DFT results

## AlB2-type niobium diboride (P6/mmm)
RPA on RPBE's orbitals, for r2SCAN's lowest face results
surface energy γ (RPA): 2.14 J m-2

## Bi1 I2 Li1 Se1 (P3m1)
r2SCAN+D4 results
mean atomic volume: 34.0 Å³/atom

## Be4 Cu1 Pt1(210) (F4̄3m)
r2SCAN results
surface energy σ: 2.38 J m-2

## Al6 Cu3 Li3 S13 Se1 Zn2 (P1)
HSE06 results
mean atomic volume: 19.5 Å³/atom